Relaxed structures from a DFT study of Mg on Si's site at the C core of the Frank partial of vacancy type in SiC (P63mc)

They can include metastable forms and reference structures, such as a clean host or a free molecule. Learned potentials proposed many of the starting structures, and made any amorphous part.

The defect in the dipole's cell (C360MgSi359), relaxed in r2SCAN:
720
Lattice="15.9459 -19.0004 0.0069 16.0182 19.0004 0.1043 0 0 12.3107" pbc="T T T"
C 15.902 -14.165 0.021
Si 17.699 -13.538 0.046
Si 15.94 -10.965 0.034
C 15.942 -9.073 0.037
Si 12.574 -3.358 0.049
Si 3.477 0.323 0.035
C 3.557 2.268 0.045
C 17.714 -11.621 0.052
Si 21.261 -10.857 0.074
C 21.255 -8.974 0.069
Si 19.476 -8.419 0.06
Si 24.803 -8.031 0.073
C 19.488 -6.534 0.068
Si 15.995 -5.931 0.051
Si 21.242 -5.854 0.075
C 16.048 -4.063 0.072
C 21.26 -3.99 0.089
Si 17.807 -3.434 0.089
C 17.883 -1.562 0.121
C 12.684 -1.533 0.109
Si 16.143 -0.935 0.114
Si 21.361 -0.909 0.139
Si 10.976 -0.842 0.125
C 11.032 0.907 0.129
C 16.118 0.929 0.139
Si 14.374 1.543 0.128
Si 5.36 3.021 0.091
C 8.955 3.035 0.11
C 14.281 3.405 0.115
C 19.482 3.423 0.135
Si 10.691 3.746 0.11
Si 21.238 3.989 0.137
Si 16.018 4.055 0.119
C 5.356 4.944 0.076
C 10.689 5.62 0.099
Si 7.115 5.781 0.088
C 21.267 5.849 0.103
C 16.002 5.93 0.106
Si 12.448 6.378 0.1
Si 17.763 6.572 0.105
C 7.123 7.683 0.079
C 12.469 8.259 0.089
C 17.767 8.466 0.089
Si 10.66 8.688 0.084
Si 15.99 9.08 0.088
C 10.667 10.57 0.071
Mg 8.952 0.985 0.241
Si 19.532 1.553 0.193
C 21.269 0.919 0.284
C 8.051 -3.416 1.336
Si 8.001 -5.291 1.43
C 25.255 0.463 1.359
C 13.224 -14.04 1.533
C 9.727 -11.113 1.523
Si 13.285 -10.833 1.549
C 7.948 -8.411 1.494
Si 11.526 -8.176 1.529
C 11.546 -6.302 1.528
C 6.181 -5.689 1.49
Si 9.867 -3.099 1.541
C 2.635 -2.891 1.49
Si 4.466 -2.286 1.492
Si 24.23 -1.1 1.543
Si 0.754 0.335 1.527
Si 6.105 0.452 1.456
Si 27.176 0.53 1.507
C 16.76 -16.741 1.55
C 18.602 -14.175 1.59
Si 15.021 -13.485 1.556
Si 20.386 -13.466 1.619
C 15.04 -11.57 1.568
C 20.394 -11.55 1.613
Si 18.601 -10.974 1.595
C 18.6 -9.08 1.595
C 13.276 -8.945 1.552
C 23.928 -8.732 1.614
Si 16.833 -8.451 1.581
Si 22.122 -8.288 1.609
C 16.855 -6.565 1.59
C 22.124 -6.423 1.613
Si 13.359 -5.851 1.562
Si 18.618 -5.928 1.606
Si 23.872 -5.702 1.607
C 18.658 -4.058 1.624
C 13.425 -4.004 1.586
C 23.849 -3.882 1.602
Si 15.201 -3.423 1.61
Si 20.405 -3.397 1.633
Si 25.502 -2.971 1.601
C 29.112 -2.931 1.589
C 15.29 -1.558 1.644
Si 13.561 -0.922 1.637
C 4.372 -0.335 1.585
C 30.872 -0.302 1.599
Si 11.793 1.492 1.635
C 6.294 2.422 1.644
C 27.354 2.518 1.59
Si 2.636 2.904 1.578
Si 29.174 3.026 1.618
Si 8.036 3.37 1.626
Si 23.867 3.796 1.582
C 23.924 5.64 1.595
C 13.363 5.839 1.641
C 18.633 5.933 1.647
Si 25.746 5.993 1.615
Si 9.77 6.111 1.634
Si 15.117 6.535 1.642
Si 20.407 6.507 1.639
C 9.795 7.995 1.628
Si 7.981 8.391 1.62
C 15.122 8.424 1.629
C 20.415 8.389 1.622
Si 23.99 8.705 1.608
Si 13.329 8.943 1.625
Si 18.654 9.08 1.625
C 13.323 10.844 1.613
C 18.647 10.981 1.613
Si 11.515 11.303 1.609
Si 22.207 11.402 1.607
Si 16.863 11.637 1.612
C 11.502 13.219 1.599
C 16.851 13.561 1.602
Si 13.223 14.09 1.596
Si 18.649 14.181 1.602
Si 14.97 16.758 1.592
C 20.497 -1.538 1.67
C 9.966 -1.269 1.711
Si 18.737 -0.933 1.666
C 13.555 0.921 1.67
C 18.69 0.93 1.718
Si 16.95 1.562 1.682
C 11.661 3.316 1.651
C 16.885 3.439 1.661
C 22.082 3.36 1.681
Si 13.391 3.983 1.65
Si 18.63 4.056 1.669
C 8.008 5.274 1.655
Si 22.16 1.516 1.863
C 8.732 -0.355 1.985
C 7.402 -0.762 2.171
Si 7.198 -2.594 2.81
Si 24.47 1.274 2.842
Si 8.859 -7.888 3.031
C 8.862 -6.003 2.991
Si 5.325 -4.955 3.029
C 5.357 -3.004 3.008
C 14.025 -16.69 3.054
Si 15.853 -16.088 3.084
C 15.901 -14.165 3.098
Si 17.697 -13.537 3.123
Si 12.374 -13.304 3.071
C 17.713 -11.621 3.129
C 12.382 -11.395 3.084
Si 15.939 -10.965 3.111
Si 10.636 -10.589 3.065
C 15.942 -9.073 3.115
C 21.254 -8.972 3.146
C 10.61 -8.705 3.064
Si 14.187 -8.376 3.097
Si 19.475 -8.418 3.137
C 14.214 -6.501 3.103
C 19.488 -6.534 3.145
C 24.806 -6.16 3.146
Si 15.995 -5.931 3.127
Si 10.691 -5.623 3.062
Si 26.527 -5.263 3.144
C 16.049 -4.062 3.148
C 10.758 -3.769 3.081
Si 12.585 -3.365 3.123
Si 22.997 -3.309 3.138
C 26.497 -3.334 3.139
Si 28.158 -2.332 3.123
C 23.159 -1.413 3.112
C 1.678 -0.309 3.073
C 28.048 -0.27 3.073
Si 3.508 0.333 3.117
Si 29.94 0.357 3.127
C 3.558 2.269 3.123
C 24.687 3.091 3.103
Si 26.533 3.32 3.134
Si 23.066 6.321 3.143
C 23.072 8.193 3.147
C 21.307 10.841 3.149
Si 14.179 11.555 3.149
C 14.154 13.497 3.138
C 19.538 13.509 3.141
Si 15.936 14.192 3.14
C 15.905 16.122 3.133
Si 17.728 16.763 3.142
Si 21.258 -10.853 3.155
Si 24.803 -8.03 3.151
Si 21.243 -5.854 3.153
C 21.26 -3.99 3.166
Si 17.808 -3.434 3.165
C 17.883 -1.562 3.197
C 12.732 -1.537 3.179
Si 11.037 -0.901 3.194
Si 16.142 -0.936 3.187
Si 21.361 -0.909 3.216
C 11.03 0.892 3.208
C 16.12 0.929 3.217
Si 14.379 1.544 3.2
C 8.957 2.862 3.19
Si 5.363 2.992 3.167
C 14.282 3.406 3.193
C 19.482 3.423 3.212
Si 10.725 3.741 3.183
Si 21.238 3.989 3.214
Si 16.02 4.055 3.196
C 5.352 4.934 3.16
C 26.593 5.239 3.154
C 10.678 5.603 3.178
Si 7.1 5.787 3.177
C 21.267 5.849 3.181
C 16.003 5.93 3.183
Si 12.45 6.372 3.176
Si 17.763 6.572 3.183
C 7.118 7.687 3.167
C 12.466 8.254 3.167
C 17.767 8.466 3.167
Si 10.659 8.688 3.163
Si 21.319 8.95 3.158
Si 15.99 9.08 3.166
C 10.667 10.57 3.15
C 15.979 10.985 3.154
Si 19.543 11.588 3.151
Si 9.225 1.016 3.254
Si 19.532 1.553 3.27
C 21.269 0.919 3.361
C 8.053 -3.4 4.401
C 25.255 0.463 4.437
Si 8.005 -5.281 4.507
C 16.758 -16.741 4.627
C 13.224 -14.041 4.611
Si 15.021 -13.485 4.634
C 15.04 -11.57 4.645
C 9.727 -11.114 4.6
Si 13.285 -10.832 4.627
C 13.276 -8.945 4.63
C 7.949 -8.41 4.573
Si 11.527 -8.176 4.607
C 11.547 -6.301 4.606
Si 13.361 -5.852 4.64
C 6.184 -5.684 4.566
Si 9.871 -3.078 4.603
C 2.639 -2.886 4.571
Si 4.475 -2.283 4.565
Si 24.23 -1.1 4.621
Si 0.746 0.334 4.599
Si 27.177 0.53 4.585
C 18.598 -14.174 4.668
Si 20.379 -13.464 4.691
C 20.39 -11.549 4.69
Si 18.599 -10.974 4.673
C 18.6 -9.08 4.672
C 23.929 -8.732 4.692
Si 16.833 -8.451 4.659
Si 22.123 -8.289 4.687
C 16.855 -6.564 4.667
C 22.124 -6.423 4.691
Si 18.619 -5.929 4.684
Si 23.872 -5.701 4.685
C 18.658 -4.058 4.702
C 13.43 -4.004 4.664
C 23.849 -3.882 4.679
Si 15.206 -3.425 4.688
Si 20.405 -3.397 4.71
Si 25.502 -2.971 4.679
C 29.11 -2.932 4.667
C 15.301 -1.56 4.723
C 20.497 -1.538 4.747
C 10.049 -1.243 4.745
Si 13.578 -0.929 4.72
Si 18.738 -0.933 4.742
C 4.42 -0.327 4.655
C 30.867 -0.302 4.675
C 13.56 0.914 4.742
Si 11.818 1.489 4.743
C 6.295 2.401 4.712
C 27.354 2.518 4.668
Si 2.633 2.905 4.652
Si 29.174 3.026 4.696
Si 8.018 3.326 4.724
C 11.663 3.306 4.73
C 16.886 3.439 4.739
Si 23.867 3.796 4.66
Si 13.399 3.983 4.728
Si 18.631 4.056 4.746
C 8.017 5.23 4.714
C 23.924 5.64 4.672
C 13.362 5.836 4.719
C 18.633 5.933 4.725
Si 25.746 5.993 4.692
Si 9.77 6.101 4.713
Si 15.118 6.534 4.719
Si 20.407 6.507 4.718
C 9.794 7.986 4.704
Si 7.981 8.393 4.698
C 15.121 8.423 4.707
C 20.415 8.389 4.701
Si 23.99 8.706 4.687
Si 13.328 8.941 4.703
Si 18.654 9.08 4.704
C 13.323 10.843 4.691
C 18.647 10.981 4.693
Si 11.515 11.303 4.687
Si 22.209 11.404 4.686
Si 16.863 11.638 4.691
C 11.502 13.218 4.677
C 16.852 13.562 4.681
Si 13.223 14.09 4.674
Si 18.651 14.184 4.68
Si 14.968 16.758 4.67
C 8.837 -0.218 4.824
C 18.691 0.93 4.796
Si 16.952 1.562 4.759
C 22.082 3.36 4.759
Si 22.16 1.516 4.941
C 7.512 -0.747 5.077
Si 6.108 0.48 5.103
Si 7.254 -2.551 5.878
Si 24.47 1.274 5.92
C 14.026 -16.69 6.133
Si 12.374 -13.304 6.149
Si 10.636 -10.589 6.142
C 10.61 -8.704 6.141
Si 8.86 -7.884 6.108
C 8.863 -5.997 6.068
Si 10.691 -5.615 6.136
Si 5.341 -4.937 6.104
C 5.39 -2.968 6.08
C 1.661 -0.313 6.142
Si 15.854 -16.089 6.163
C 15.901 -14.165 6.177
Si 17.697 -13.538 6.202
C 17.712 -11.622 6.208
C 12.382 -11.394 6.161
Si 15.939 -10.965 6.189
Si 21.26 -10.86 6.231
C 15.942 -9.073 6.192
C 21.256 -8.976 6.224
Si 14.187 -8.376 6.174
Si 19.476 -8.42 6.215
Si 24.804 -8.029 6.229
C 14.215 -6.502 6.181
C 19.488 -6.535 6.223
C 24.807 -6.159 6.223
Si 15.996 -5.932 6.206
Si 21.243 -5.854 6.231
Si 26.528 -5.263 6.222
C 16.051 -4.063 6.226
C 21.26 -3.99 6.244
C 10.756 -3.756 6.152
Si 12.588 -3.364 6.2
Si 17.809 -3.434 6.243
Si 22.996 -3.309 6.216
C 26.497 -3.334 6.217
Si 28.159 -2.332 6.201
C 23.158 -1.413 6.19
C 28.05 -0.27 6.152
Si 3.469 0.324 6.184
Si 29.942 0.358 6.206
C 3.551 2.269 6.197
Si 5.349 3.021 6.241
C 24.686 3.091 6.181
Si 26.533 3.32 6.212
C 5.349 4.943 6.23
C 26.593 5.239 6.232
Si 7.107 5.771 6.246
Si 23.066 6.322 6.221
C 7.122 7.673 6.235
C 23.072 8.193 6.224
C 12.465 8.251 6.245
C 17.766 8.466 6.246
Si 10.659 8.685 6.24
Si 21.32 8.952 6.236
Si 15.99 9.08 6.244
C 10.667 10.568 6.227
C 21.309 10.843 6.227
C 15.979 10.985 6.232
Si 14.178 11.554 6.227
Si 19.548 11.594 6.228
C 14.154 13.496 6.215
C 19.549 13.521 6.218
Si 15.935 14.192 6.218
C 15.903 16.121 6.211
Si 17.724 16.759 6.218
C 17.888 -1.562 6.275
C 12.743 -1.538 6.261
Si 11.046 -0.909 6.271
Si 16.15 -0.937 6.267
Si 21.36 -0.909 6.294
C 11.044 0.887 6.296
C 16.121 0.928 6.293
Si 9.237 0.988 6.349
Si 14.383 1.544 6.281
Si 19.533 1.553 6.348
C 8.958 2.839 6.269
C 14.283 3.404 6.27
C 19.483 3.423 6.29
Si 10.723 3.736 6.268
Si 21.238 3.989 6.292
Si 16.022 4.055 6.274
C 10.677 5.597 6.255
C 21.267 5.849 6.259
C 16.002 5.929 6.261
Si 12.45 6.371 6.256
Si 17.763 6.572 6.261
C 21.269 0.919 6.439
C 8.06 -3.392 7.478
Si 6.11 0.464 7.511
C 25.254 0.463 7.515
C 7.949 -8.408 7.649
C 6.188 -5.678 7.644
Si 8.008 -5.274 7.585
C 2.64 -2.887 7.645
Si 4.472 -2.276 7.641
C 16.762 -16.741 7.707
C 18.6 -14.177 7.746
C 13.224 -14.04 7.689
Si 15.021 -13.485 7.712
C 15.04 -11.569 7.723
C 9.727 -11.113 7.678
Si 13.285 -10.832 7.705
C 13.276 -8.944 7.708
Si 16.834 -8.451 7.737
Si 11.527 -8.175 7.683
C 16.855 -6.564 7.746
C 11.548 -6.301 7.679
Si 13.362 -5.853 7.717
C 13.431 -4.006 7.74
Si 9.872 -3.073 7.681
C 29.112 -2.931 7.745
Si 24.229 -1.1 7.699
C 4.385 -0.33 7.726
Si 0.758 0.335 7.685
Si 27.176 0.53 7.663
C 27.354 2.518 7.746
Si 2.637 2.903 7.735
Si 23.867 3.796 7.738
Si 14.971 16.759 7.749
Si 20.382 -13.47 7.776
C 20.391 -11.553 7.768
Si 18.6 -10.975 7.75
C 18.6 -9.081 7.75
C 23.929 -8.732 7.767
Si 22.123 -8.289 7.765
C 22.125 -6.423 7.768
Si 18.618 -5.929 7.762
Si 23.872 -5.701 7.762
C 18.657 -4.058 7.78
C 23.849 -3.882 7.757
Si 15.208 -3.425 7.766
Si 20.405 -3.397 7.789
Si 25.502 -2.971 7.756
C 15.309 -1.561 7.802
C 20.496 -1.538 7.826
C 10.034 -1.237 7.813
Si 13.588 -0.93 7.8
Si 18.737 -0.934 7.823
C 30.874 -0.302 7.757
C 13.567 0.914 7.821
Si 11.825 1.489 7.835
Si 16.953 1.562 7.838
C 6.283 2.414 7.793
Si 29.174 3.026 7.774
Si 8.014 3.319 7.808
C 11.664 3.305 7.809
C 16.886 3.438 7.817
C 22.082 3.36 7.836
Si 13.399 3.982 7.809
Si 18.631 4.056 7.824
C 8.017 5.227 7.786
C 23.924 5.64 7.75
C 13.362 5.836 7.797
C 18.633 5.933 7.803
Si 25.746 5.993 7.77
Si 9.769 6.099 7.793
Si 15.118 6.534 7.798
Si 20.407 6.507 7.795
C 9.794 7.985 7.78
Si 7.981 8.392 7.771
C 15.121 8.423 7.785
C 20.415 8.39 7.778
Si 23.991 8.707 7.764
Si 13.327 8.941 7.782
Si 18.655 9.081 7.781
C 13.323 10.843 7.768
C 18.649 10.984 7.77
Si 11.515 11.303 7.764
Si 22.21 11.409 7.763
Si 16.864 11.639 7.768
C 11.502 13.218 7.754
C 16.853 13.563 7.758
Si 13.223 14.09 7.751
Si 18.653 14.186 7.756
C 8.813 -0.19 7.88
C 18.691 0.93 7.874
Si 22.16 1.516 8.019
C 7.451 -0.714 8.145
Si 7.241 -2.532 8.936
Si 24.47 1.274 8.998
C 8.864 -5.998 9.145
C 14.026 -16.69 9.21
Si 15.854 -16.088 9.24
Si 12.374 -13.304 9.226
C 12.382 -11.394 9.239
Si 10.636 -10.588 9.22
C 10.61 -8.703 9.218
Si 8.859 -7.884 9.185
Si 10.692 -5.621 9.21
Si 5.341 -4.935 9.182
C 10.762 -3.767 9.221
C 5.388 -2.966 9.156
C 1.695 -0.308 9.23
C 28.049 -0.27 9.228
C 15.901 -14.165 9.254
Si 17.698 -13.538 9.28
C 17.713 -11.622 9.285
Si 15.939 -10.965 9.267
Si 21.259 -10.854 9.305
C 15.942 -9.073 9.27
C 21.254 -8.972 9.302
Si 14.187 -8.376 9.253
Si 19.475 -8.418 9.293
Si 24.803 -8.03 9.306
C 14.213 -6.501 9.26
C 19.488 -6.534 9.301
C 24.806 -6.16 9.301
Si 15.995 -5.931 9.285
Si 21.243 -5.854 9.308
Si 26.527 -5.263 9.299
C 16.048 -4.062 9.307
C 21.26 -3.99 9.322
Si 12.591 -3.367 9.277
Si 17.807 -3.434 9.323
Si 22.996 -3.309 9.294
C 26.497 -3.334 9.294
Si 28.159 -2.332 9.278
C 12.75 -1.541 9.332
C 23.158 -1.413 9.268
Si 11.061 -0.907 9.33
Si 3.534 0.334 9.272
Si 29.941 0.358 9.283
C 3.563 2.267 9.281
Si 5.369 2.979 9.331
C 24.686 3.091 9.258
Si 26.533 3.32 9.29
C 14.283 3.405 9.349
C 5.356 4.926 9.312
C 26.593 5.239 9.309
C 10.677 5.599 9.332
Si 7.102 5.783 9.315
C 21.267 5.849 9.336
C 16.003 5.93 9.339
Si 23.066 6.322 9.298
Si 12.45 6.371 9.335
Si 17.763 6.573 9.338
C 7.118 7.685 9.303
C 23.072 8.193 9.301
C 12.466 8.252 9.322
C 17.767 8.467 9.322
Si 10.659 8.687 9.317
Si 21.32 8.953 9.313
Si 15.99 9.08 9.321
C 10.667 10.569 9.303
C 21.31 10.845 9.303
C 15.979 10.986 9.309
Si 14.179 11.555 9.304
Si 19.548 11.595 9.306
C 14.156 13.498 9.293
C 19.55 13.523 9.295
Si 15.938 14.194 9.295
C 15.91 16.124 9.289
Si 17.736 16.765 9.298
C 17.884 -1.562 9.357
Si 16.144 -0.936 9.351
Si 21.361 -0.909 9.372
C 11.043 0.885 9.374
C 16.123 0.928 9.371
Si 9.237 0.988 9.415
Si 14.383 1.544 9.364
Si 19.532 1.553 9.426
C 8.955 2.842 9.352
C 19.482 3.423 9.368
Si 10.723 3.735 9.352
Si 21.238 3.989 9.37
Si 16.021 4.055 9.353
C 21.268 0.919 9.517
C 8.059 -3.393 10.55
C 25.255 0.463 10.593
C 7.948 -8.41 10.726
C 6.185 -5.68 10.721
Si 8.004 -5.276 10.658
C 2.651 -2.882 10.726
Si 4.492 -2.276 10.723
Si 27.177 0.53 10.74
C 16.761 -16.741 10.782
C 18.602 -14.175 10.823
C 13.224 -14.04 10.766
Si 15.021 -13.485 10.79
Si 20.386 -13.467 10.846
C 15.04 -11.569 10.801
C 20.393 -11.55 10.843
C 9.727 -11.113 10.755
Si 18.601 -10.975 10.827
Si 13.285 -10.832 10.782
C 18.6 -9.08 10.828
C 13.275 -8.944 10.785
C 23.928 -8.732 10.845
Si 16.833 -8.451 10.814
Si 22.122 -8.288 10.842
Si 11.526 -8.175 10.762
C 16.855 -6.565 10.823
C 22.124 -6.423 10.846
C 11.545 -6.299 10.759
Si 13.359 -5.85 10.797
Si 18.618 -5.929 10.84
Si 23.872 -5.702 10.84
C 13.424 -4.003 10.823
C 23.849 -3.882 10.835
Si 15.201 -3.423 10.847
Si 9.884 -3.113 10.756
Si 25.502 -2.971 10.834
C 29.112 -2.931 10.822
Si 24.23 -1.1 10.777
C 8.816 -0.412 10.753
C 4.454 -0.325 10.824
C 30.872 -0.302 10.83
Si 0.754 0.335 10.753
C 27.355 2.518 10.824
Si 2.637 2.904 10.809
Si 23.867 3.796 10.815
C 8.009 5.269 10.842
C 23.924 5.641 10.828
Si 25.746 5.993 10.848
Si 7.981 8.391 10.847
Si 23.99 8.706 10.841
C 13.323 10.844 10.845
C 18.649 10.984 10.847
Si 11.515 11.303 10.841
Si 22.209 11.407 10.84
Si 16.865 11.64 10.845
C 11.502 13.219 10.832
C 16.856 13.565 10.835
Si 13.223 14.091 10.828
Si 18.657 14.188 10.834
Si 14.971 16.759 10.825
C 18.657 -4.058 10.858
Si 20.405 -3.397 10.867
C 15.29 -1.559 10.886
C 20.497 -1.538 10.903
C 10.044 -1.283 10.853
Si 13.561 -0.923 10.89
Si 18.738 -0.933 10.901
C 13.561 0.919 10.893
Si 11.802 1.489 10.936
Si 16.951 1.562 10.917
C 6.311 2.394 10.883
Si 29.174 3.026 10.851
C 11.662 3.313 10.887
Si 8.041 3.362 10.905
C 16.886 3.439 10.895
C 22.082 3.36 10.914
Si 13.391 3.982 10.886
Si 18.631 4.056 10.902
C 13.363 5.838 10.874
C 18.633 5.933 10.88
Si 9.77 6.109 10.87
Si 15.117 6.535 10.875
Si 20.407 6.507 10.872
C 9.795 7.993 10.856
C 15.122 8.424 10.862
C 20.415 8.39 10.855
Si 13.328 8.943 10.859
Si 18.655 9.081 10.858
C 18.69 0.93 10.952
Si 22.16 1.516 11.096
C 7.591 -0.738 11.291
Si 6.148 0.472 11.31
Si 7.274 -2.585 12.056
Si 24.47 1.274 12.075
C 8.859 -6.002 12.222
C 5.399 -2.969 12.242
C 14.026 -16.69 12.287
Si 15.855 -16.089 12.317
Si 12.374 -13.304 12.304
C 12.382 -11.394 12.317
Si 10.636 -10.588 12.297
C 10.61 -8.704 12.296
Si 14.186 -8.376 12.33
Si 8.858 -7.887 12.262
C 14.213 -6.501 12.337
Si 10.688 -5.624 12.295
Si 5.341 -4.942 12.262
C 10.75 -3.77 12.315
C 23.159 -1.413 12.345
C 1.667 -0.313 12.297
C 28.05 -0.27 12.306
C 24.686 3.091 12.336
C 24.806 -6.16 12.378
Si 26.527 -5.263 12.377
Si 22.997 -3.309 12.372
C 26.497 -3.334 12.372
Si 28.159 -2.332 12.355
Si 29.943 0.358 12.36
Si 26.533 3.32 12.367
C 26.593 5.239 12.387
Si 23.066 6.321 12.376
C 23.072 8.193 12.379
Si 21.32 8.951 12.39
C 21.309 10.842 12.38
C 15.979 10.986 12.386
Si 14.179 11.555 12.382
Si 19.548 11.593 12.384
C 14.154 13.497 12.37
C 19.549 13.521 12.374
Si 15.936 14.192 12.372
C 15.906 16.122 12.365
Si 17.728 16.759 12.373
